Simulation summary

compound; space group; theory; states at Fermi level with spin-orbit coupling [per eV per atom]
Ti12AlSn3; Pmmm; DFT (r2SCAN); 0.79
Ca3NiSn3; C2/m; DFT (r2SCAN); 0.36